When Sr4Rh (Fdd2) is calculated with r²SCAN, the volume is 44.5 Å³ per atom.
We ran r²SCAN on Ta4W2Ga3C3 (C2/c) and found that its volume is 13.8 Å³ per atom.
We ran r²SCAN on MgZr2Ru5B2 (P4/mbm) and found that its volume is 13.6 Å³ per atom.
We ran r²SCAN+rVV10 on PaBr11 (P-1) and found that its volume is 35.5 Å³ per atom.
We ran r²SCAN+U on Rb3ZnMn2F9 (P-3m1) and found that its volume is 14.8 Å³ per atom.
We ran r²SCAN on Ca2CuSn3 (Pmm2) and found that its volume is 27.1 Å³ per atom.
When Fe2CoRh6 (Fmmm) is calculated with r²SCAN, the volume is 13.2 Å³ per atom.
When BaRhGa3 (Imma) is calculated with r²SCAN, the volume is 22.1 Å³ per atom.